D8m Cr5Si3: calculated and measured properties

Band gap. Calculations give 0.00 eV with r2SCAN, 0.00 eV with PBEsol and 0.00 eV with PBE. Measurements give 0 eV (metallic, no gap).

Lattice constant c. Calculations give 4.648 Å with BLYP, 4.531 Å with revTPSS, 4.698 Å with r2SCANh, 4.522 Å with AM05, 4.557 Å with optB86b-vdW, 4.491 Å with LDA, 5.239 Å with r2SCAN0, 4.664 Å with HSE06, 4.53 Å with PBEsol, 4.686 Å with PBE0, 4.554 Å with vdW-DF3-opt2, 4.627 Å with MS2, 4.637 Å with r2SCAN and 4.58 Å with PBE. Experiment gives 4.65 Å (T1 tetragonal) and 4.64 Å (tetragonal).

Density. Calculations give 6.25 g/cm³ with PBEsol, 5.86 g/cm³ with r2SCAN and 6.07 g/cm³ with PBE. Experiment gives 5.84 g/cm³ (tetragonal), 5.73 g/cm³ (X-ray) and 5.82 g/cm³ (T1, tetragonal, calculated from X-ray lattice constants).